Within PBEsol ΔSCF on HSE06 geometries, an O atom (bonded to 1 Si at 1.63 Å and 2 Hf at 2.02 to 2.35 Å; 3.3 Å from the defect's centre; at the interface) at an O vacancy (charge -1; spin moment 1 μB; 0.2 Å into the monoclinic HfO2 from the interface) in a stack of monoclinic-phase (001) HfO2 on top of a-SiO2 (remark: atoms' shifts narrowly missed their lab check; one small model of the interface; the mean of any spin-split line) is found to have an O 1s binding energy shift with respect to the average peak position within the monoclinic HfO2 without the defect of 0.03 eV.

An O atom (neighbours Ga at 1.94 Å (which has 4 O), Zn at 1.98 Å (5 O), In at 2.16 Å (6 O), In at 2.17 Å (6 O); 2.43 Å from the defect) at interstitial H (charge -1; as H on metal; nearest metals Ga at 1.6 Å, Zn at 1.8 Å, Ga at 2.9 Å, In at 3.0 Å and Ga at 3.2 Å) in a-InGaZnO4 was studied in HSE06 ΔSCF on r2SCAN geometries (remark: not checked against measurements; a learned potential made the glass; usually not the lowest form at this charge; without the cell's charged background, about 0.2 eV higher per unit of positive charge), where its core-electron binding energy shift ΔCEBE of O 1s from the O mean in the defect-free film equals -0.11 eV.

Within PBEsol ΔSCF on r2SCAN+rVV10 geometries, an O atom (in C5H13OSi; bonded to C and Si; accepting 2 H bonds from O) of the adsorbed product of the step O-SiMe2(NMe2)* + iPrOH → O-SiMe2(OiPr)* + HNMe2 (earlier: SiMe2(NMe2)2 binds at O-H and loses NMe2 as HNMe2) on (101) face of alpha-cristobalite SiO2 carrying 4.9 hydroxyls per square nanometre as single silanols (at a coverage of 0.61/nm²) (remark: not checked against measurements; the product may have lower forms) is found to have a core-level O 1s binding-energy shift (relative to O bonded to H and C in gaseous iPrOH) of -0.37 eV.

An O atom (bonded to H and C, and to Hf of the surface; donating an H bond to O) of intact adsorbed acetylacetone (enol) on bare (-111) surface of monoclinic HfO2 (at a coverage of 0.76/nm²) was studied in HSE06 ΔSCF on r2SCAN+rVV10 geometries (remark: not checked against measurements; at best metastable, as a reacted form is lower), where its core-level O 1s binding-energy shift (relative to O bonded to H and C in gaseous Hacac) equals -0.64 eV.